r2SCAN+rVV10 shifted to the HSE06 gap predicts that monoclinic K3Pr2HoSe6 (space group C2/m) has a zero-frequency electronic refractive index of 2.29, an optical permittivity ε_opt of 5.24, a refractive index at 589 nm of 2.45, a Δn(λ → ∞) of 0.138, a Δn(589 nm) of 0.192 and a constringence of 10.
DFT (r2SCAN) predicts that rhombohedral Y2Ag15Zn2 (space group R-3m) has a partial DOS of Y 4d states at EF per eV and Y atom of 1.47, a partial DOS of Ag 4d states at EF per eV and Ag atom of 0.059 and a partial DOS of Zn 3d states at EF per eV and Zn atom of 0.004.
DFT (r2SCAN) predicts that tetragonal NdPd2Ge2 (space group I4/mmm) has a product of resistivity and electron mean free path along the least favourable axis of 15.3 ×10⁻¹⁶ Ω m².
r2SCAN+rVV10 predicts that orthorhombic BiSbSe3 (space group Pnma) has a hull distance of 5 meV atom⁻¹, an atomisation energy per atom of 3.05 eV atom⁻¹, a ρ_calc of 6.73 g/cc and a formation energy per atom including spin-orbit coupling of -0.303 eV atom⁻¹.